Calculated properties

Q: What does LDA on r²SCAN+rVV10 geometries give for a shorted metal/AlN/metal structure ((0001)-oriented wurtzite film, Ru(0001) electrodes) (6 cation planes thick, hcp Ru strained to fit the film, abrupt single-domain model) (remark: the same calculation in r2SCAN+rVV10 missed its lab check; the film is so thin that its interfaces distort its middle; sensitive to the k-mesh; includes any change in the interface's bonding)?
A: The n-type SBH difference between polarization states (away from minus toward the electrode) is -0.17 eV.

Q: What does r²SCAN+rVV10 give for tetragonal (P42/nmc) HfO₂ doped with 12.5 at.% Ce (cation basis) (clamped to the polar phase's (001) plane at 0% biaxial strain, in its own lowest orientation, one quasi-random Hf28Ce4O64 cell) (remark: not checked against measurements; the tetragonal cell is distorted, and is tetragonal only on average)?
A: The shortest pseudocubic lattice parameter is 5.073 Å, the b_pc (a_pc ≤ b_pc ≤ c_pc) is 5.115 Å and the longest cell edge in the pseudocubic setting is 5.272 Å.

Q: What does CCSD(T)//PBE0-D3(BJ) give for the gas-phase reaction ZnEtCl → ZnCl + Et (remark: the same calculation in ωB97M-V missed its lab check)?
A: The DH_298 (bond dissociation enthalpy) is 305.7 kJ/mol.

Q: What does LAK ΔSCF on r²SCAN geometries give for an O atom (of a hydroxyl; neighbours In at 2.24 Å (which has 5 O), In at 2.26 Å (6 O), In at 2.32 Å (6 O); H at 0.984 Å; 0.98 Å from the defect) at interstitial H (charge -1; as a hydroxyl; nearest metals In at 2.3 Å, Zn at 2.5 Å, In at 2.6 Å, Zn at 2.8 Å and In at 2.9 Å) in a-InGaZnO (In:Ga:Zn = 4:2:3) (remark: a learned potential made the glass; metals trap two of the electrons, and in HSE06 such forms are almost never as stable as charge +1; includes a lasting rearrangement of the glass; without the cell's charged background, about 0.2 eV higher per unit of positive charge)?
A: The O 1s core-level binding energy shift relative to the O average in the defect-free film is 1.29 eV.